Simulation summary

Pb2TeS [#123]; PBE; bulk modulus K 44 GPa
VTaTe4Se4 [#3]; PET-OMat-S (machine-learned potential); bulk modulus K 41 GPa
Ga2AlLi3S6 [#5]; PBE+D3(BJ); bulk modulus K 28 GPa
ThSe3 [#11]; MACE-MPA-0+D3(BJ) (machine-learned potential) (remark: doubtful); bulk modulus K 34 GPa
ZnTl2ICl3 [#4]; PET-OMAD-S (machine-learned potential); bulk modulus K 12 GPa
lonsdaleite (C); WC; bulk modulus K 429 GPa; vs experimental value: C (diamond, Fd-3m): bulk modulus 441.8 GPa (single crystal, 300.7 K, adiabatic)
Co2MoTi2Si3 [#63]; SevenNet-l3i5 (machine-learned potential); bulk modulus K 197 GPa
Sc2AlGaO6 [R3]; PBEsol; bulk modulus K 189 GPa
Ga3AlP4 [#215]; PET-MAD-S 1.6 (machine-learned potential); bulk modulus K 79 GPa
Nb2Br5Cl3 [#8]; PET-MAD-S 1.6+D3(BJ) (machine-learned potential); bulk modulus K 17 GPa
W3Si4Ge2 [#42]; SevenNet-l3i5 (machine-learned potential); bulk modulus K 221 GPa
Cd3MgS2Te2 [#160]; PBEsol; bulk modulus K 48 GPa
W4Se5Te3 [#156]; MACE-MPA-0+D3(BJ) (machine-learned potential); bulk modulus K 57 GPa
Al3Ga2InP6 [#8]; PET-OMat-S+D3(BJ) (machine-learned potential); bulk modulus K 81 GPa
NbTaSc2O8 [#71]; PBEsol; bulk modulus K 201 GPa
In3AsP2 [Cc]; GFN1-xTB (tight binding); bulk modulus K 62 GPa
AgCuAu2Sn2 [Immm]; PET-OMat-S (machine-learned potential); bulk modulus K 83 GPa
Nb3Ta3C5N [#5]; PET-OMat-S (machine-learned potential); bulk modulus K 262 GPa
Mg6SiSn2 [#71]; PBEsol; bulk modulus K 47 GPa
TiVCo2Si2 [P21/m]; PET-OMat-S (machine-learned potential); bulk modulus K 188 GPa
Cr2NiMgO8 [#12]; MACE-MPA-0 (machine-learned potential); bulk modulus K 64 GPa
NiPtCo2Si4 [#6]; PET-OMat-S (machine-learned potential); bulk modulus K 180 GPa
Co4MoV [#12]; PET-OMat-S (machine-learned potential); bulk modulus K 204 GPa
Mo2WSi6 [#21]; PBE; bulk modulus K 211 GPa